DFT results

α-cristobalite SiO2(101) surface with 4.9 single silanol groups per nm², band of the antisymmetric Hf-Cl stretch of Cl bonded to Hf (one mode per cell) at the reacting site after the step Ge-O-H* + HfCl4 → Ge-O-HfCl3* + HCl (earlier: GeCl4 binds at O-H and loses Cl as HCl, then H2O replaces the grafted group's Cl with OH, releasing HCl (three times)), 1.6 nm² surface cell by PBEsol (remark: such values missed their lab check in r2SCAN+rVV10; the product may have lower forms; less sure, as it couples to atoms that were held) → harmonic wavenumber 303 cm-1
zinc blende GeSi in #216, Cr interstitial, ordered cell, defect charge +1, 2S = 5, no phonon scattering by free carriers by r2SCAN + T-matrix and Boltzmann transport (remark: this method missed its lab check on dopants that give free carriers; leaves out scattering by the defect's spin or reorientation; the real, disordered material conducts heat much less well) → lattice thermal conductivity at 300 K (1e17 defects/cm³) 127 W/(m K), lattice thermal conductivity at 300 K (1e18 defects/cm³) 125 W/(m K), lattice thermal conductivity at 300 K (1e19 defects/cm³) 108 W/(m K), lattice thermal conductivity at 300 K (1e20 defects/cm³) 60.7 W/(m K), lattice thermal conductivity at 300 K (1e21 defects/cm³) 24.1 W/(m K)
amorphous InGaZnO4 of low density (5.24 g/cm³), In atom (neighbours O at 2.13, 2.14, 2.19 and 2.26 Å; nearest metal Zn at 2.84 Å; 2.88 Å from the defect) with the most spin in its sphere at an O vacancy holding one H (charge 0; as H on metal; the missing O was bonded to 2 In and 1 Ga; nearest metals Ga at 2.0 Å, In at 2.3 Å, In at 2.9 Å, Ga at 3.0 Å and In at 3.5 Å) by LAK on r2SCAN geometries (remark: not checked against measurements; a learned potential made the glass; it may ionize in a larger cell; the isotropic part lacks core polarization; this form is never the stable one in HSE06) → isotropic ¹¹⁵In hyperfine coupling 4556 MHz, principal ¹¹⁵In hyperfine value (smallest in size) 4470 MHz, principal ¹¹⁵In hyperfine value (middle in size) 4477 MHz, principal ¹¹⁵In hyperfine value (largest in size) 4722 MHz
a single Cl adatom on Ni(100) by r2SCAN+rVV10 (remark: not checked against measurements) → adsorption energy from the free atom (negative if bound) -4.265 eV
a-In–Ga–Zn–O with cation ratio In:Ga:Zn = 2:1:2, In atom (with a share of the trapped electrons; neighbours O at 2.05, 2.21 and 2.22 Å; nearest metal Zn at 2.71 Å; 3.73 Å from the defect) at interstitial H (charge -1; as a hydroxyl; nearest metals In at 2.7 Å, Zn at 2.7 Å, Zn at 2.7 Å, Ga at 2.9 Å and Zn at 3.0 Å) by LAK on r2SCAN geometries (remark: such values missed their lab check, which had only other elements; a learned potential made the glass; metals trap two of the electrons, and in HSE06 such forms are almost never as stable as charge +1; includes a lasting rearrangement of the glass) → quadrupole coupling C_Q of ¹¹⁵In -428 MHz, field-gradient asymmetry η 0.39
gas-phase reaction between Rh(hfac)(CO)2 and AlCl3 that forms RhCl(CO)2 and Al(hfac)Cl2, hfac: hexafluoroacetylacetonate by ωB97M-V//ωB97X-D3(BJ) (remark: not checked against measurements) → transition-state enthalpy at 298 K (relative to the separated reactants, singlet path, step 1 of 2) -82.4 kJ/mol
TaSi2 in #180, Zr diffusing by the vacancy mechanism, substituting for Ta, as a complex with a vacant Ta site by RPBE on r2SCAN geometries (remark: the same calculation in r2SCAN missed its lab check; an upper bound) → activation energy of diffusion at a fixed vacancy concentration 5.28 eV
w-AlN, interstitial N complexed with interstitial N, defect charge -1, electron spin 1/2, point symmetry ~C1 by DD-PBE0 on HSE06 geometries → net spin on all the Al atoms 0.08 electrons, net spin on all the N atoms 0.92 electrons
gaseous W(CO)4(py), name: tetracarbonyl(pyridine)tungsten by ωB97M-V//ωB97X-D3(BJ) → change in the cation's energy on relaxing from the neutral's geometry -0.26 eV, change in the anion's energy on relaxing from the neutral's geometry -0.30 eV
layered hexagonal (held flat) GaN with Mg on 4.17% of the cation sites and Sn on 4.17% of the cation sites, stress-free, one quasi-random Ga44Mg2Sn2N48 cell by r2SCAN+rVV10 → effective coordination number of N 3.6, mean bond length of N 1.950 Å
In-Zn-O in the amorphous phase (In:Zn at. ratio 1:2), O atom (neighbours Zn at 2.00 Å (which has 3 O), In at 2.11 Å (6 O), In at 2.20 Å (6 O), Zn at 2.38 Å (4 O); 2.7 Å from the defect) at an O vacancy holding two H (charge 0; as two H on metals; the missing O was bonded to 2 In and 2 Zn; nearest metals In at 2.1 Å, Zn at 2.2 Å, Zn at 2.4 Å, In at 2.8 Å and Zn at 3.0 Å) by HSE06 ΔSCF on r2SCAN geometries (remark: not checked against measurements; a learned potential made the glass; includes a lasting rearrangement of the glass) → core-level O 1s binding-energy shift (relative to its element's mean in the defect-free film) -0.36 eV
3-atom tin cluster on the bare (0001) face of β-Si3N4, energetically best mounded or standing shape by r2SCAN+rVV10 (remark: the program warned about an electronic state; the surface is metastable, as it has a lower form) → shortest Sn-Sn distance within the cluster 2.92 Å, shortest distance to a surface N atom 2.15 Å, net Bader charge on the cluster 1.39 e, net Hirshfeld spin moment on the cluster 0.0 μB, adhesion energy against the free cluster frozen in this shape (positive if bound) 5.53 eV
reaction Me-amd* → CH3NC(CH3)NCH2* + H* on Sc/Si-terminated ScSi(010) (axes c < a < b), Me-amd: N,N'-dimethylacetamidinate by RPBE//rev-vdW-DF2 (remark: not checked against measurements) → reaction energy (each species adsorbed separately) 0.57 eV
Ga-Zn-O in the amorphous phase (Ga:Zn at. ratio 1:2), Zn atom (bonded to 4 O at 1.91 to 2.20 Å), melt-quench model no. 3, without defects by r2SCAN with semicore states (remark: such values missed their lab check; a learned potential made the glass) → quadrupole coupling C_Q of ⁶⁷Zn 21.1 MHz
Na substituted at the Nb position in non-crystalline Ni60Nb40, averaged over sites by r2SCAN (remark: this method missed its lab check; a learned potential made the glass; only 1 site gave a value; sites were chosen for an easy hop of the host's atom) → activation energy of the vacancy hop relative to Nb's own (barrier difference less binding) -0.51 eV
initially clean m-HfO2(-111) with an adsorbed HF density of 5.3 × 10¹⁴ cm⁻², 1.31 nm² supercell by rev-vdW-DF2//r2SCAN+rVV10 (remark: a rebuilt layer, which a real surface needn't reach) → shift of the vacuum level from the unmodified surface (against the potential deep in the slab) 0.02 eV
Hacac (enol) on bare GaP(110), non-dissociative adsorption, θ = 0.80 nm⁻² by r2SCAN+rVV10 → deformation energy of the surface 0.16 eV, deformation energy of the adsorbate 0.10 eV, interaction energy of the deformed adsorbate and surface -1.43 eV, nonlocal dispersion term of the adsorption energy -0.36 eV
hydrogenated amorphous silicon, with 10% H (modelled as H12Si108), reaction Si-H + NH3 → Si-NH2 + H2 of one molecule with one Si-H bond, at one 1.5 Å bond picked as typical, with the attacked Si bonded to H at 1.50, Si at 2.30, Si at 2.32 and Si at 2.32 Å, and the leaving H to 1 Si by rev-vdW-DF2 on r2SCAN+rVV10 geometries (remark: the same calculation in r2SCAN+rVV10 missed its lab check on reaction energies; a learned potential made the glass; some cells of the glass have a lower form) → reaction energy (from the free gas and the empty glass, with the by-product removed to the gas, negative if favourable) -0.30 eV
Nb2N in #162, Mg diffusing by the vacancy mechanism, substituting for Nb, as a complex with a vacant Nb site by PBEsol on r2SCAN geometries (remark: not checked against measurements) → solute-vacancy binding energy (positive if they attract) 0.10 eV
clean monoclinic ZrO2(-111) surface, surface O atom (bonded to 3 Zr, and to Al of the adsorbate; 0.5 Å below the adsorbate-free surface's top heavy atom) beside intact adsorbed AlMe2(OiPr), θ = 0.75 nm⁻² by r2SCAN ΔSCF on r2SCAN+rVV10 geometries (remark: its lab check passed, but had no case like this) → core-level O 1s binding energy (from the vacuum level of the adsorbate-free surface, calibrated to one measured line) 535.59 eV, core-level O 1s binding-energy shift (relative to the substrate's own line) 0.44 eV, initial-state part of the O 1s shift (relative to the substrate's own line) 0.02 eV, final-state (screening) part of the O 1s shift (relative to the substrate's own line) 0.42 eV
B_Si–H complex near the SiO2/Si(001) interface (model 2), at a depth of 8.0 Å in the Si from interface 1 by HISS (remark: one site in one model; one charge is only metastable; the same calculation in HSE06 missed its lab check) → transition level above valence band of Si (0/-1) 1.68 eV
SiF4(ads) on Mo5Si3(110) with Si termination by rev-vdW-DF2 → F-Si bond length within the adsorbate 1.57 Å
Ca on W's site in free-standing monolayer 2H-WSe2 by HSE06 (remark: such values missed their lab check) → transition level above valence band (0/-1) 0.88 eV, transition level below conduction band (0/-1) 1.20 eV, transition level relative to the vacuum level (0/-1) -4.60 eV, transition level above valence band (-1/-2) 1.91 eV, transition level below conduction band (-1/-2) 0.17 eV, transition level relative to the vacuum level (-1/-2) -3.57 eV
clean Au(111) single-crystal surface, ordered monolayer of the phosphonic acid C4H11O3P (R-PO(OH)2 → RPO3* + H2, R = butyl), grafting density 3.43 molecules/nm², 1 per simulation cell by r2SCAN+rVV10 on rev-vdW-DF2 geometries (remark: not checked against measurements; without the herringbone reconstruction) → reaction energy per molecule (from the uncoated surface and the gas, negative if favourable) 0.80 eV, work function of the uncoated surface 5.26 eV
protolytic elimination of HBr from W(OH)3Br2 + H2O to form W(OH)4Br in the gas phase by transition-state theory with Eckart tunneling on ωB97M-V//ωB97X-D3(BJ) (remark: this method missed its lab check on rates; strong spin-orbit coupling is left out) → log10 of the reaction probability per collision (100 °C, high-pressure limit) -4.4, log10 of the reaction probability per collision (200 °C, high-pressure limit) -4.6, log10 of the reaction probability per collision (300 °C, high-pressure limit) -4.7, log10 of the reaction probability per collision (400 °C, high-pressure limit) -4.8
Al(CH3)3* ⟶ Al(CH3)2* + CH3* on Al/Ir-terminated IrAl(110) with an F areal density of 9.8 atoms per nm², supercell area of 1.02 nm² by harmonic transition-state theory on r2SCAN+rVV10//rev-vdW-DF2 (remark: the same calculation in rev-vdW-DF2 missed its lab check on clean surfaces' barriers; the layer has a lower arrangement that the search missed; the surface itself rearranges; the layer rearranges into a higher form than its reference, and a lower one may exist; the search may have missed a lower arrangement of the layer; may include a further rebuilding of the surface; an earlier saddle may be higher) → log10 of the reaction probability per collision from the gas (300 °C, if the layer doesn't block it) 0.0
In-Zn-O in the amorphous phase (In:Zn at. ratio 1:5), Zn atom (neighbours O at 1.91, 1.94 and 2.03 Å; H at 1.65 Å; nearest metal Zn at 2.86 Å; 1.65 Å from the defect) at interstitial H (charge -1; as H on metal; nearest metals Zn at 1.7 Å, Zn at 1.7 Å, Zn at 2.1 Å, Zn at 2.6 Å and In at 3.1 Å) by LAK on r2SCAN geometries (remark: such values missed their lab check; a learned potential made the glass; usually not the lowest form at this charge) → quadrupole coupling C_Q of ⁶⁷Zn -18.2 MHz, field-gradient asymmetry η 0.62
Hf on Ga's site near the interface of amorphous HfO2 on amorphous InGa3Zn2O8, 2.8 Å into the amorphous InGa3Zn2O8 from interface 1, at a site bonded to 4 O by HSE06 (remark: one site in one model; shallow levels aren't counted; includes a wider rearrangement of the stack) → stable charge across the gap of amorphous InGa3Zn2O8 1 e
zinc blende ZnSe in #216, H interstitial, defect charge of -1 by r2SCAN → Bader charge of Zn (mean over 3 atoms 4.7 Å from the defect's centre) 0.80 e
product complex of the gas-phase ligand exchange Rh(hfac)(CO)2 + AlH(CH3)2 → RhH(CO)2 + Al(hfac)(CH3)2, singlet; hfac: hexafluoroacetylacetonate by ωB97X-D3(BJ) → entropy at 298 K and 1 bar relative to the separated reactants -189.2 J/(mol K), Rh-Al distance (additional bond between the two reactants) 2.39 Å, Rh-Al Mayer bond order (additional bond between the two reactants) 0.53, Rh-C distance (additional bond between the two reactants) 2.13 Å, Rh-C Mayer bond order (additional bond between the two reactants) 0.68, total Hirshfeld charge on the first reactant's atoms 0.00 e
In-Zn-O in the amorphous phase (In:Zn at. ratio 1:1), O atom (bonded to 1 In and 3 Zn; 3.82 Å from the defect) at an O vacancy holding one H (charge -1; as H on metal; the missing O was bonded to 1 In and 3 Zn; nearest metals Zn at 2.2 Å, Zn at 2.2 Å, Zn at 2.2 Å, In at 2.3 Å and Zn at 2.7 Å) by r2SCAN (remark: not checked against measurements; a learned potential made the glass; it may ionize in a larger cell; metals trap two of the electrons, and in HSE06 such forms are almost never as stable as charge +1; without the cell's charged background, about 0.2 eV higher per unit of positive charge; with the core hole its sign may differ) → initial-state O 1s binding-energy shift (relative to its element's mean in the defect-free film) 0.35 eV, initial-state O 1s binding-energy shift (relative to the same atom without the defect) -0.15 eV
near-interface oxygen vacancy in the Al2O3/As-terminated In0.5Ga0.5As(001) stack, 1.8 Å into the amorphous Al2O3 from interface 1, the upper As-terminated (001) face of In0.5Ga0.5As against Al2O3, total charge +2, reaction: H in the O vacancy + H on a nearby anion → the vacancy + H2 by r2SCAN (remark: one path at one site in one model; the H2 is bound to the site; the reactants have a lower arrangement; only H's modes are counted, with one too many at the saddle; not checked against measurements) → zero-point correction to the forward barrier (with hydrogen) -0.098 eV, zero-point correction to the forward barrier (with deuterium) -0.069 eV, zero-point correction to the reverse barrier (with hydrogen) -0.010 eV, zero-point correction to the reverse barrier (with deuterium) -0.007 eV, zero-point correction to the reaction energy (with hydrogen) -0.088 eV, zero-point correction to the reaction energy (with deuterium) -0.062 eV